Calculated properties

[ωB97M-V/C-PCM//B3LYP-D4] reaction of HF with Si(OH)(PH2)(SiH3)2 in water to give SiF(OH)(PH2)(SiH3) and SiH4, 1 M in pure H2O, no dissociation, no explicit solvent waters (remark: checked against only a few measurements): reaction free energy at 25 °C = -143.5 kJ/mol
[PBE0-D3(BJ)/SMD//B3LYP-D4] reaction of HF with GeH(SiH3)3 in water to give GeF(SiH3)3 and H2, 1 M in pure H2O, no dissociation, no explicit solvent waters (remark: checked against only a few measurements; the continuum hydrates HF too weakly): reaction free energy at 25 °C = -6.5 kJ/mol
[LC-ωPBE-D3(BJ)/SMD//B3LYP-D4] the aqueous reaction H2O + Sb(OH)2(OSb(OH)2) → Sb(OH)3 + Sb(OH)3, undissociated molecules at 1 mol/L in pure water, no explicit solvent (remark: checked against only a few measurements): reaction free energy at 25 °C = -0.3 kJ/mol
[ωB97M-V/SMD//B3LYP-D4] the aqueous reaction H2O + Ge(OH)(GeH3)2(SiH3) → GeH4 + Ge(OH)2(GeH3)(SiH3), undissociated molecules at 1 mol/L in pure water, no explicit solvent (remark: checked against only a few measurements): reaction free energy at 25 °C = -11.8 kJ/mol, electronic energy of reaction = 7.2 kJ/mol
[LC-ωPBE-D3(BJ)/SMD//B3LYP-D4] the aqueous reaction Si(OH)3(NHBH2) + HF → BH2(NH2) + SiF(OH)3, undissociated molecules at 1 mol/L in pure water, no explicit solvent (remark: ωB97M-V favors borates' fluorination far too much, to judge by measurements; the continuum hydrates HF too weakly): reaction free energy at 25 °C = -88.7 kJ/mol
[ωB97M-V/C-PCM//B3LYP-D4] the aqueous reaction Cl2 + SiH(SiH3)3 → SiH3Cl + SiHCl(SiH3)2, undissociated molecules at 1 mol/L in pure water, no explicit solvent (remark: checked against only a few measurements): reaction free energy at 25 °C = -345.9 kJ/mol
[ωB97M-V/C-PCM//B3LYP-D4] reaction of H2O with Al(OH)2(SbH2)(H2O) in water to give Al(OH)3(H2O) and SbH3, 1 M in pure H2O, no dissociation, no explicit solvent waters (remark: checked against only a few measurements): reaction free energy at 25 °C = -84.8 kJ/mol
[LC-ωPBE-D3(BJ)/SMD//B3LYP-D4] the aqueous reaction H2O2 + Hf(OH)3(OAl(OH)2(H2O)) → Hf(OH)3(OOH) + Al(OH)3(H2O), undissociated molecules at 1 mol/L in pure water, no explicit solvent (remark: checked against only a few measurements): reaction free energy at 25 °C = 16.6 kJ/mol
[r2SCAN-D4/SMD//B3LYP-D4] reaction of H2O with Si(OH)3(AsH2) in water to give Si(OH)4 and AsH3, 1 M in pure H2O, no dissociation, no explicit solvent waters (remark: checked against only a few measurements): reaction free energy at 25 °C = -89.9 kJ/mol
[ωB97M-V/SMD//B3LYP-D4] the aqueous reaction H2O2 + Ge(OH)(GeH3)2(SiH3) → H2O + Ge(OH)(GeH3)(SiH3)(OGeH3), undissociated molecules at 1 mol/L in pure water, no explicit solvent (remark: checked against only a few measurements): reaction free energy at 25 °C = -362.1 kJ/mol, electronic energy of reaction = -376.7 kJ/mol
[LC-ωPBE-D3(BJ)/SMD//B3LYP-D4] reaction of HF with Ge(OH)(SiH3)3 in water to give GeF(OH)(SiH3)2 and SiH4, 1 M in pure H2O, no dissociation, no explicit solvent waters (remark: checked against only a few measurements; the continuum hydrates HF too weakly): reaction free energy at 25 °C = -46.3 kJ/mol
[r2SCAN-D4/SMD//B3LYP-D4] reaction of HF with Si(OH)3(NHSiF3) in water to give SiF3(NH2) and SiF(OH)3, 1 M in pure H2O, no dissociation, no explicit solvent waters (remark: checked against only a few measurements; the continuum hydrates HF too weakly): reaction free energy at 25 °C = -83.1 kJ/mol
[ωB97M-V/SMD//B3LYP-D4] aqueous reaction HF + H6O5Si3 (SMILES O[Si]1(O)O[SiH2]O[SiH2]O1) → SiF(OH)2(OSiH2OSiH2OH), 1 M in pure H2O, no dissociation, no explicit solvent waters (remark: checked against only a few measurements; the continuum hydrates HF too weakly): reaction free energy at 25 °C = -20.4 kJ/mol, electronic energy of reaction = -56.4 kJ/mol
[ωB97M-V/SMD//B3LYP-D4] reaction of CH3C(O)OOH with GeH2(SiH3)2 in water to give CH3COOH and GeH(OH)(SiH3)2, 1 M in pure H2O, no dissociation, no explicit solvent waters (remark: checked against only a few measurements): reaction free energy at 25 °C = -349.4 kJ/mol, electronic energy of reaction = -357.4 kJ/mol
[PBE0-D3(BJ)/SMD//B3LYP-D4] solution-phase reaction H2O + Mo(O)2(OH)(OMo(O)2(OH)) → Mo(O)2(OH)2 + Mo(O)2(OH)2 (solvent: water), 1 M in pure H2O, no dissociation, no explicit solvent waters (remark: checked against only a few measurements): reaction free energy at 25 °C = 5.8 kJ/mol
[LC-ωPBE-D3(BJ)/SMD//B3LYP-D4] the aqueous reaction Si(OH)2(CH3)(OSiH3) + HF → CH4 + SiF(OH)2(OSiH3), undissociated molecules at 1 mol/L in pure water, no explicit solvent (remark: checked against only a few measurements; the continuum hydrates HF too weakly): reaction free energy at 25 °C = -126.3 kJ/mol
[ωB97M-V/SMD//B3LYP-D4] the aqueous reaction HCl + Si(OH)3(OSi(OH)3) → SiCl(OH)3 + Si(OH)4, undissociated molecules at 1 mol/L in pure water, no explicit solvent (remark: checked against only a few measurements): reaction free energy at 25 °C = 9.8 kJ/mol, electronic energy of reaction = 16.4 kJ/mol
[LC-ωPBE-D3(BJ)/SMD//B3LYP-D4] reaction of Si(CH3)3(OSiH3) with H2O2 in water to give Si(CH3)3(OOH) and SiH3(OH), 1 M in pure H2O, no dissociation, no explicit solvent waters (remark: checked against only a few measurements): reaction free energy at 25 °C = 24.7 kJ/mol
[DLPNO-CCSD(T)/CBS//B3LYP-D4 plus ωB97M-V/SMD solvation] aqueous reaction HF + H14Si9 (SMILES [SiH2]1[SiH]2[SiH2][SiH]3[SiH2][SiH]1[SiH2][SiH]3[SiH2]2) → H15FSi9 (SMILES F[SiH]1[SiH2][SiH]2[SiH2][SiH]([SiH3])[SiH2][SiH]1[SiH2]2), 1 M in pure H2O, no dissociation, no explicit solvent waters (remark: checked against only a few measurements; the continuum hydrates HF too weakly): reaction free energy at 25 °C = -58.0 kJ/mol
[DLPNO-CCSD(T)/CBS//B3LYP-D4 plus ωB97M-V/SMD solvation] reaction of H3PO4 with SiH2(OSiH3)2 in water to give P(O)(OH)2(OSiH2OSiH3) and SiH3(OH), 1 M in pure H2O, no dissociation, no explicit solvent waters (remark: checked against only a few measurements): reaction free energy at 25 °C = 11.4 kJ/mol
[ωB97M-V/C-PCM//B3LYP-D4] reaction of HF with SiF2(OH)(CH2SiH3) in water to give SiH3(CH3) and SiF3(OH), 1 M in pure H2O, no dissociation, no explicit solvent waters (remark: checked against only a few measurements): reaction free energy at 25 °C = -112.9 kJ/mol
[ωB97M-V/C-PCM//B3LYP-D4] the aqueous reaction HCl + Y(OH)2(OYCl2(H2O))(H2O) → YCl3(H2O) + Y(OH)3(H2O), undissociated molecules at 1 mol/L in pure water, no explicit solvent (remark: checked against only a few measurements): reaction free energy at 25 °C = -8.9 kJ/mol
[LC-ωPBE-D3(BJ)/SMD//B3LYP-D4] reaction of H2O2 with GeHF(GeH3)2 in water to give H2O and GeF(OH)(GeH3)2, 1 M in pure H2O, no dissociation, no explicit solvent waters (remark: checked against only a few measurements): reaction free energy at 25 °C = -375.7 kJ/mol
[ωB97M-V/C-PCM//B3LYP-D4] reaction H2O2 + [Si(OH)3(BH3)]⁻ → H2O + [Si(OH)3(OBH3)]⁻ in aqueous solution, 1 M in pure H2O, no dissociation, no explicit solvent waters (remark: checked against only a few measurements): reaction free energy at 25 °C = -484.6 kJ/mol
[DLPNO-CCSD(T)/CBS//B3LYP-D4 plus ωB97M-V/SMD solvation] the aqueous reaction H2O + Si(OH)3(OSiF3) → SiF3(OH) + Si(OH)4, undissociated molecules at 1 mol/L in pure water, no explicit solvent (remark: checked against only a few measurements): reaction free energy at 25 °C = 1.4 kJ/mol
[ωB97M-V/C-PCM//B3LYP-D4] reaction of H2O2 with Si(OH)3(GeH3) in water to give H2O and Si(OH)3(OGeH3), 1 M in pure H2O, no dissociation, no explicit solvent waters (remark: checked against only a few measurements): reaction free energy at 25 °C = -467.1 kJ/mol
[DLPNO-CCSD(T)/CBS//B3LYP-D4 plus ωB97M-V/SMD solvation] the aqueous reaction H13FSi9 (SMILES F[Si]12[SiH2][SiH]3[SiH2][SiH]([SiH2][SiH]1[SiH2]3)[SiH2]2) + H2O → H15FOSi9 (SMILES O[Si]1(F)[SiH2][SiH]2[SiH2][SiH]([SiH3])[SiH2][SiH]1[SiH2]2), undissociated molecules at 1 mol/L in pure water, no explicit solvent (remark: checked against only a few measurements): reaction free energy at 25 °C = -64.4 kJ/mol
[PBE0-D3(BJ)/SMD//B3LYP-D4] the aqueous reaction H3PO4 + Ge(OH)3(OGeH3) → P(O)(OH)2(OGe(OH)3) + GeH3(OH), undissociated molecules at 1 mol/L in pure water, no explicit solvent (remark: checked against only a few measurements): reaction free energy at 25 °C = 3.7 kJ/mol
[ωB97M-V/SMD//B3LYP-D4] the aqueous reaction HF + [B(OH)3(OSiH3)]⁻ → [BF(OH)3]⁻ + SiH3(OH), undissociated molecules at 1 mol/L in pure water, no explicit solvent (remark: ωB97M-V favors borates' fluorination far too much, to judge by measurements; the continuum hydrates HF too weakly; continuum solvation is poor at so high a charge): reaction free energy at 25 °C = -49.6 kJ/mol, electronic energy of reaction = -43.1 kJ/mol
[DLPNO-CCSD(T)/CBS//B3LYP-D4 plus ωB97M-V/SMD solvation] aqueous-phase reaction between HCl and Ti(OH)3(OHf(OH)3) producing HfCl(OH)3 and Ti(OH)4, 1 M in pure H2O, no dissociation, no explicit solvent waters (remark: checked against only a few measurements): reaction free energy at 25 °C = -16.8 kJ/mol
[PBE0-D3(BJ)/SMD//B3LYP-D4] aqueous reaction H3PO4 + Al(OH)2(OAlF2(H2O))(H2O) → P(O)(OH)2(OAlF2(H2O)) + Al(OH)3(H2O), 1 M in pure H2O, no dissociation, no explicit solvent waters (remark: checked against only a few measurements): reaction free energy at 25 °C = 6.4 kJ/mol
[LC-ωPBE-D3(BJ)/SMD//B3LYP-D4] the aqueous reaction HF + Si(OH)3(NHSiH3) → SiH3(NH2) + SiF(OH)3, undissociated molecules at 1 mol/L in pure water, no explicit solvent (remark: checked against only a few measurements; the continuum hydrates HF too weakly): reaction free energy at 25 °C = -66.6 kJ/mol